Simulation summary

Crystal  Symmetry  Case  Functional  Result
Ti₃Cu₄  I4/mmm, #139  uniaxial strain ε = -0.75% along [110]  SOGGA  net magnetization 0.0 Bohr magnetons per atom
Ta₅W₃  P4/mmm, #123  uniaxial strain ε = -0.8% along [001]  r2SCAN meta-GGA  V/N 17 A^3/atom